Calculated properties

Crystal  Symmetry  Case  Theory  Remark  Work function Φ [eV]
Ba$_2$AgO$_4$  I4/mmm  (0 0 1)-oriented surface, 12.9 Å thin film  LDA  -  3.4
HfTi2Te6  P-31m  sheet, 4 layers  HSE06+D3(BJ)  doubtful  4.8
Ti$_2$VSi$_3$  Amm2  (0 1 0)-oriented surface, 5.6 Å thin film  BLYP  -  4.1
CaNbO$_3$  Pnma  (0 0 1)-oriented surface, 5.5 Å thin film  BLYP  -  1.7
ZrIrP  P-62m  (10-10) surface, 22.1 Å film  r²SCAN  -  3.2
Sc$_3$Cu$_2$  P4/mmm  (1 0 1)-oriented surface, 12.6 Å thin film  HSE06  -  3.6
Ca3Cu2O4Br2  I4/mmm  sheet, 2 layers  HSE12s  -  5.9
Pd4Te  P-421c  (110) surface, 7.6 Å film  PBEsol  -  4.6
LaIrIn$_2$  Cmcm  (0 1 0)-oriented surface, 10.2 Å thin film  BEEF-vdW  -  3.3
Ga$_4$NPAs$_2$  I$\bar{4}$2m  (1 0 0)-oriented surface, 8.0 Å thin film  AM05  -  4.3
Hf$_6$CN$_2$  P$\bar{3}$1m  (11$\bar{2}$0)-oriented surface, 11.1 Å thin film  rev-vdW-DF2  -  3.4
ZrNiCuSi$_2$  I$\bar{4}$m2  (1 0 0)-oriented surface, 5.6 Å thin film  LDA  -  4.8
SrAu$_2$AgZn$_2$  P$\bar{3}$m1  (11$\bar{2}$0)-oriented surface, 8.9 Å thin film  r²SCAN+D4  -  3.7
HfTi$_2$VSe$_8$  P2/m  free-standing 2D crystal, 2-layer  HSE06+D3(BJ)  doubtful: this k-mesh is coarse for a metal  6.0
Ca$_2$Fe$_2$Ge$_2$N  C2/m  (0 1 0)-oriented surface, 5.9 Å thin film  r²SCAN  -  3.9
Ta$_2$Nb  -  (10$\bar{1}$0) surface slab, roughly 12 Å in thickness, a {211} face of the cubic parent, outermost tantalum substituted with zirconium  PBEsol  -  3.3